Computed values

one Li atom on free-standing pristine graphene, at 6% biaxial tension; r2SCAN+rVV10 (remark: not checked against measurements); through-sheet diffusion barrier from where the atom lands 5.07 eV